DFT results

ordered Cd0.75Hg0.25Te (R3m, No. 160) | DFT (PBEsol) | average volume per atom 34.2 Å3/atom